Nb6InGa (R-3)
functional: r2SCAN
electrons per atom (filled shells, Ga 4s): 1.1
band centre from the Fermi level (filled shells, Ga 4s): -6.96 eV
electrons per atom (filled shells, Ga 4p): 2.3
band centre from the Fermi level (filled shells, Ga 4p): -2.65 eV

AgFe4Ti5 (P4/mmm)
functional: r2SCAN
electrons per atom (filled shells, Ti 3d): 2.9
band centre from the Fermi level (filled shells, Ti 3d): -2.07 eV
electrons per atom (filled shells, Fe 3d): 6.9
band centre from the Fermi level (filled shells, Fe 3d): -1.99 eV
electrons per atom (filled shells, Ag 4d): 9.7
band centre from the Fermi level (filled shells, Ag 4d): -5.45 eV

AuSc4Se3 (P2/c)
functional: r2SCAN
electrons per atom (filled shells, Au 5d): 9.5
band centre from the Fermi level (filled shells, Au 5d): -5.42 eV
electrons per atom (filled shells, Sc 3d): 1.9
band centre from the Fermi level (filled shells, Sc 3d): -2.79 eV
electrons per atom (filled shells, Se 4p): 4.8
band centre from the Fermi level (filled shells, Se 4p): -4.89 eV

Mg2Ir5InSi2 (P4/mbm)
functional: r2SCAN
electrons per atom (filled shells, Ir 5d): 8.3
band centre from the Fermi level (filled shells, Ir 5d): -2.83 eV
electrons per atom (filled shells, In 5s): 1.1
band centre from the Fermi level (filled shells, In 5s): -6.80 eV
electrons per atom (filled shells, In 5p): 2.4
band centre from the Fermi level (filled shells, In 5p): -3.87 eV

C5H7N3O2S (P2_1/c)
functional: r2SCAN+rVV10
electrons per atom (filled shells, C 2p): 2.4
band centre from the valence band top (filled shells, C 2p): -6.09 eV
electrons per atom (filled shells, H 1s): 0.6
band centre from the valence band top (filled shells, H 1s): -6.38 eV
electrons per atom (filled shells, O 2p): 4.7
band centre from the valence band top (filled shells, O 2p): -4.50 eV

RhFeHf2 (P4/mmm)
functional: r2SCAN
electrons per atom (filled shells, Hf 5d): 3.0
band centre from the Fermi level (filled shells, Hf 5d): -2.78 eV
electrons per atom (filled shells, Fe 3d): 6.9
band centre from the Fermi level (filled shells, Fe 3d): -1.81 eV
electrons per atom (filled shells, Rh 4d): 8.3
band centre from the Fermi level (filled shells, Rh 4d): -3.40 eV

RhCrCuSe4 (Imma)
functional: r2SCAN
electrons per atom (filled shells, Cu 3d): 9.6
band centre from the Fermi level (filled shells, Cu 3d): -2.42 eV
electrons per atom (filled shells, Cr 3d): 4.8
band centre from the Fermi level (filled shells, Cr 3d): -2.19 eV
electrons per atom (filled shells, Rh 4d): 7.9
band centre from the Fermi level (filled shells, Rh 4d): -2.56 eV

Pt3Hf3Sb4 (I-43d)
functional: r2SCAN
electrons per atom (filled shells, Hf 5d): 2.9
band centre from the valence band top (filled shells, Hf 5d): -2.53 eV
electrons per atom (filled shells, Pt 5d): 9.0
band centre from the valence band top (filled shells, Pt 5d): -4.05 eV
electrons per atom (filled shells, Sb 5s): 1.6
band centre from the valence band top (filled shells, Sb 5s): -9.63 eV

NdPrTl2S4 (P2/m)
functional: r2SCAN+rVV10
electrons per atom (filled shells, Tl 6s): 1.9
band centre from the valence band top (filled shells, Tl 6s): -4.45 eV
electrons per atom (filled shells, Tl 6p): 0.9
electrons per atom (filled shells, Pr 5d): 1.8
electrons per atom (filled shells, Nd 5d): 1.8
electrons per atom (filled shells, S 3p): 4.7

Hf2Nb3P2 (C2/m)
functional: r2SCAN
electrons per atom (filled shells, Hf 5d): 3.0
band centre from the Fermi level (filled shells, Hf 5d): -2.17 eV
electrons per atom (filled shells, Nb 4d): 4.4
band centre from the Fermi level (filled shells, Nb 4d): -2.32 eV
electrons per atom (filled shells, P 3p): 3.6
band centre from the Fermi level (filled shells, P 3p): -4.77 eV

CuSr2F6 (Cmce)
functional: r2SCAN
electrons per atom (filled shells, Cu 3d): 9.1
band centre from the valence band top (filled shells, Cu 3d): -1.27 eV
electrons per atom (filled shells, F 2p): 5.8
band centre from the valence band top (filled shells, F 2p): -2.75 eV

NaTl2Cr3F12 (C2/m)
functional: r2SCAN+U
electrons per atom (filled shells, Tl 6s): 1.9
band centre from the valence band top (filled shells, Tl 6s): -2.19 eV
electrons per atom (filled shells, Tl 6p): 0.4
band centre from the valence band top (filled shells, Tl 6p): -3.02 eV
electrons per atom (filled shells, Cr 3d): 3.9
band centre from the valence band top (filled shells, Cr 3d): -2.21 eV

Sn2Ag3Si3P6 (I-43m)
functional: r2SCAN
electrons per atom (filled shells, Si 3p): 2.4
electrons per atom (filled shells, P 3p): 3.7
band centre from the valence band top (filled shells, P 3p): -4.45 eV

Ga4In9Mg11 (Cmmm)
functional: r2SCAN
electrons per atom (filled shells, In 5s): 1.4
band centre from the Fermi level (filled shells, In 5s): -5.34 eV
electrons per atom (filled shells, In 5p): 2.6
band centre from the Fermi level (filled shells, In 5p): -3.18 eV
electrons per atom (filled shells, Ga 4s): 1.5
band centre from the Fermi level (filled shells, Ga 4s): -6.00 eV

In2Sn2S5 (C2/m)
functional: r2SCAN+rVV10
electrons per atom (filled shells, S 3p): 4.6
band centre from the valence band top (filled shells, S 3p): -3.79 eV

GaCu3Y3 (C2/m)
functional: r2SCAN
electrons per atom (filled shells, Ga 4p): 2.8
band centre from the Fermi level (filled shells, Ga 4p): -2.21 eV